Simulation summary

Calculations on ZrO2 in C2/m with SevenNet-0+D3(BJ) (machine-learned potential) yield a formation enthalpy of -3.29 eV/atom. In experiments on ZrO2 (phase not stated), the formation enthalpy is -258.2 kcal/mol (298 K).
With r2SCAN+D3(BJ), we obtain for Al2Ga4Te3S3 in Cm a formation enthalpy of -0.63 eV/atom.
With vdW-DF3-opt2, we obtain for AgGa2AsSe2 in I-4m2 (remark: doubtful: it includes the strain energy of another functional's geometry) a formation enthalpy of -0.34 eV/atom.
With HSE06 hybrid DFT, we obtain for Zr2TaC2N in P3m1 (remark: doubtful: it includes the strain energy of another functional's geometry) a formation enthalpy of -1.15 eV/atom.
With rVV10, we obtain for TaZr3Se8 in R-3m a formation enthalpy of -1.14 eV/atom.
With vdW-DF-C09, we obtain for AlInP2 in Cm (remark: doubtful: it includes the strain energy of another functional's geometry) a formation enthalpy of -0.37 eV/atom.
With r2SCAN+D3(BJ), we obtain for UNI in P4/nmm a formation enthalpy of -1.75 eV/atom.
Calculations on Pd4ScBa2Sb3 in P-4m2 with PET-OMAD-S (machine-learned potential) yield a formation enthalpy of -0.84 eV/atom.
With PET-MAD-S 1.6 (machine-learned potential), we obtain for AlGa3S2Se4 in P1 a formation enthalpy of -0.83 eV/atom.
With DFT (PBEsol), we obtain for Rh2YCa in P4/mmm a formation enthalpy of -0.55 eV/atom.
Calculations on Mg2ZnCd3Se4Te2 in Cm with DFT-LDA yield a formation enthalpy of -0.65 eV/atom.
With DFT (PBEsol), we obtain for FeMn4Ti5 in P4/mmm a formation enthalpy of -0.32 eV/atom.
With r2SCAN+SOC, we obtain for Zn2Ag3La in P63/mmc (remark: doubtful: it includes the strain energy of another functional's geometry) a formation enthalpy of -0.22 eV/atom.
Calculations on a sheet of Pt3Se4Te2 in Cm (1 layer) with rVV10 yield a formation enthalpy of -0.19 eV/atom.
With HSE06 hybrid DFT, we obtain for Ni2Co2Ir4Al3Sc5 in Pm (remark: doubtful: it includes the strain energy of another functional's geometry) a formation enthalpy of -0.94 eV/atom.
Calculations on Co2Y7Te2 in Imm2 with DFT-LDA (remark: doubtful: it includes the strain energy of another functional's geometry) yield a formation enthalpy of -0.60 eV/atom.
With r2SCAN meta-GGA, we obtain for GaFeMn2 in Fm-3m (remark: doubtful: it includes the strain energy of another functional's geometry) a formation enthalpy of -0.06 eV/atom.
Calculations on Fe2Zr2Sc2SiGe3 in Cm with r2SCAN meta-GGA yield a formation enthalpy of -0.68 eV/atom.
Calculations on Pt3LaB in P4mm with r2SCAN+SOC (remark: doubtful: it includes the strain energy of another functional's geometry) yield a formation enthalpy of -0.93 eV/atom.
Calculations on NiRuIr2La2 in C2/m with DFT (PBEsol) yield a formation enthalpy of -0.48 eV/atom.
Calculations on chalcopyrite AlAgSe2 in I-42d with DFT (PBEsol) yield a formation enthalpy of -0.57 eV/atom.
Calculations on Sn3Si6C in Imm2 with r2SCAN+SOC (remark: doubtful: it includes the strain energy of another functional's geometry) yield a formation enthalpy of 0.37 eV/atom.
With HSE06 hybrid DFT, we obtain for Y2MgS3 in P-3m1 (remark: doubtful: it includes the strain energy of another functional's geometry) a formation enthalpy of -1.97 eV/atom.
With TPSS, we obtain for Pt2Ni5Al7 in P2/m (remark: doubtful: it includes the strain energy of another functional's geometry) a formation enthalpy of -0.74 eV/atom.